DFT results

At the HSE level, NaCuPO4 (P212121) shows a theoretical band gap of 4.05 eV.